Simulation summary

Formula  Space group  Theory  Density of states within about 0.4 eV of the Fermi level [states/eV per atom]
Ta2Nb3N5  P-6m2  r2SCAN+D3(BJ)-ATM  0.074